1. Zn2AlBiO6 (space group R3, No. 146): DFT-PBEsol min. optical phonon freq. at Γ (imag. as negative) 118.9 cm^-1
2. ordered Cs0.5Na0.5MgAs (space group P4mm, No. 99): DFT (LDA) min. optical phonon freq. at Γ (imag. as negative) 64.35 cm^-1
3. ScZrAl4 (space group F-43m, No. 216): DFT-r2SCAN min. optical phonon freq. at Γ (imag. as negative) 174.7 cm^-1
4. Ag5Al (space group P4/mmm), at 1.5 GPa: DFT-r2SCAN min. optical phonon freq. at Γ (imag. as negative) 57.18 cm^-1
5. ScNbO4 (space group P21/c, No. 14): DFT-r2SCAN min. optical phonon freq. at Γ (imag. as negative) -100.9 cm^-1, mean clamped-ion dielectric constant 5.315, orientationally averaged refractive index in the long-wavelength limit 2.305
6. Mg2GeO4 (space group Fd-3m), -3% uniaxial strain along [001]: DFT-HSE06 min. optical phonon freq. at Γ (imag. as negative) 198.2 cm^-1
7. CoGa (space group P213, No. 198): DFT-PBEsol min. optical phonon freq. at Γ (imag. as negative) 103.9 cm^-1
8. CsLuO2 (space group P63/mmc, No. 194): MACE-MPA-0 (machine-learned potential) min. optical phonon freq. at Γ (imag. as negative) 38.22 cm^-1
9. CuSi2 (space group P4/mmm, No. 123): PET-OMat-S (machine-learned potential) min. optical phonon freq. at Γ (imag. as negative) 79.57 cm^-1
10. ZrAu2Ga (space group Fm-3m, No. 225): DFT-HSE06 min. optical phonon freq. at Γ (imag. as negative) 85.61 cm^-1
11. CaHOF (space group R3m, No. 160), +1.6% (0001) biaxial strain: vdW-DF3-opt2 min. optical phonon freq. at Γ (imag. as negative) 227.9 cm^-1
12. TiAuGa (space group F-43m, No. 216): DFT-HSE06 min. optical phonon freq. at Γ (imag. as negative) 186.1 cm^-1
13. ordered SnS0.4Te0.6 (space group Cm, No. 8), -2% (001) biaxial strain: SevenNet-0 (machine-learned potential) (remark: doubtful: it relaxed to a cell whose proportions differ from the given one's by over 8%) min. optical phonon freq. at Γ (imag. as negative) 25.95 cm^-1
14. Al2SSe2 (space group C2/m, No. 12): PET-OMAD-S+D3(BJ) (machine-learned potential) min. optical phonon freq. at Γ (imag. as negative) 39.20 cm^-1, lattice thermal conductivity (κxx + κyy + κzz)/3 at 300 K 5.804 W m-1 K-1, κl,avg (300 K, no isotope scattering) 5.950 W m-1 K-1
15. MgAuAl4 (space group C2/m, No. 12): MACE-MPA-0 (machine-learned potential) min. optical phonon freq. at Γ (imag. as negative) 49.13 cm^-1
16. LaRhAl4Si2 (space group P4/mmm): DFT-PBEsol min. optical phonon freq. at Γ (imag. as negative) 98.32 cm^-1, phonon-limited in-plane resistivity ρab at 300 K 29.70 μΩ cm, ρph(300 K) along c 48.47 μΩ cm, e-ph coupling constant 0.454, electron MFP at 300 K 6.743 nm
17. AgSbF6 (space group R-3, No. 148), at 6 GPa: DFT-PBEsol min. optical phonon freq. at Γ (imag. as negative) 78.77 cm^-1, mean clamped-ion dielectric constant 2.820, orientationally averaged refractive index in the long-wavelength limit 1.679
18. Hg2B (space group P-3m1): DFT-r2SCAN min. optical phonon freq. at Γ (imag. as negative) -96.27 cm^-1
19. KZnP (space group P63/mmc), on the lattice of RbZnP: DFT-HSE06 min. optical phonon freq. at Γ (imag. as negative) 45.65 cm^-1
20. CdIn5 (space group P4/mmm, No. 123): DFT-r2SCAN min. optical phonon freq. at Γ (imag. as negative) 21.17 cm^-1
21. CCl2F2 (space group Fdd2, No. 43), at 3 GPa: HSE06+D3(BJ) min. optical phonon freq. at Γ (imag. as negative) 23.40 cm^-1
22. K2AcScSe4 (space group P2/m): MACE-MPA-0 (machine-learned potential) min. optical phonon freq. at Γ (imag. as negative) 57.59 cm^-1
23. Hf2Mn3Ga (space group R-3m, No. 166), +0.5% (0001) biaxial strain: DFT-r2SCAN min. optical phonon freq. at Γ (imag. as negative) 108.0 cm^-1
24. PdCu4 (space group I4/m), +0.75% uniaxial strain along [001]: DFT-r2SCAN min. optical phonon freq. at Γ (imag. as negative) 144.5 cm^-1